First-principles data

Task: estimate the r2SCAN+rVV10 result for polar orthorhombic (Pca21) Hf0.5Zr0.5O2 with Fe on 6.25% of the cation sites and compensating vacancies on 1.56% of the O sites (stress-free, one quasi-random Hf15Zr15Fe2O63 cell).
Answer: CN_eff(Fe) 5.3, mean bond distance of Fe to its bonded neighbours 2.038 Å, CN_eff(Hf) 6.7, mean bond distance of Hf to its bonded neighbours 2.127 Å, CN_eff(Zr) 6.7 and mean bond distance of Zr to its bonded neighbours 2.141 Å